First-principles data

According to B3LYP-D4/C-PCM, the intermediate in the aqueous cleavage of the Si-N bond of Si(NH2)(OH)2-NH2 (a cluster model of silicon nitride) by HF (3 further explicit waters, etchant at 1 mol/L, associative path; at this point: adduct) has a d(Si–N) for the bond to the leaving group of 1.959 Å, an internuclear separation R(Si–F) of the new bond of 1.713 Å and an entering group–reaction centre–leaving group bond angle of 178 °.
At the LAK on r2SCAN geometries level, an O atom (bonded to 1 In, 1 Ga and 2 Zn; 3.33 Å from the defect) at an O vacancy holding two H (charge 0; as two H on metals; the missing O was bonded to 3 Ga; nearest metals Ga at 1.8 Å, Ga at 2.0 Å, Ga at 2.4 Å, Ga at 2.8 Å and Zn at 3.2 Å) in amorphous In-Ga-Zn-O (In:Ga:Zn = 1:4:1) (remark: such values missed their lab check; a learned potential made the glass) shows an electric quadrupole coupling constant C_Q of the O-17 nucleus of -2.78 MHz.
According to ωB97X-D3(BJ), gaseous CoF2⁻ (triplet, anion of: cobalt difluoride) has a Co–F distance (center to ligand) of 1.815 Å and a F–Co–F angle of 180 °.
At the ωB97X-D3(BJ) level, gaseous SiHBr2⁺ (singlet, cation of: dibromosilyl radical) shows a Si partial atomic charge (Hirshfeld) of 0.59 e, a H partial atomic charge (Hirshfeld) of 0.03 e and a Hirshfeld charge q(Br) per atom of 0.19 e.